## hexagonal La2O3 (P-3m1), Al on La's site next to F on O's site, charge 0, spin 1/2, on the O site with 6 La at a mean 2.73 Å, about C1 symmetry, nucleus: La with 7 O at 2.41 to 2.97 Å, 3.76 Å from the atom with the most spin
HSE06 results
remark: the cell is far too small for this state; the isotropic part lacks core polarization
isotropic hyperfine constant a_iso of ¹³⁹La: 22.1 MHz
anisotropic ¹³⁹La hyperfine coupling constant b (A∥ = a + 2b): 9.04 MHz